We ran OFR2 on AuFe2Pd3 [P4/mmm] (↑↓↑↓ spin stacking of (110) planes) and found that its net magnetic moment is 0.00 μB/atom. When Ru2Si4Ti3V [Amm2] (uniaxial strain ∥ [010]: -1.5%) is calculated with DFT-PBEsol, the volume is 13.9 Å³/atom. When CoCu5In4 [P3m1] (in the CoAg4Cu5 lattice) is calculated with SOGGA, the net magnetic moment is 0.11 μB/atom. When AlGa2N3 [Cmc21] (in the AlIn2N3 lattice) is calculated with DFT-PBEsol (remark: doubtful), the mean electronic relative permittivity is 6.666 and the long-wavelength refractive index (mean over directions) is 2.582.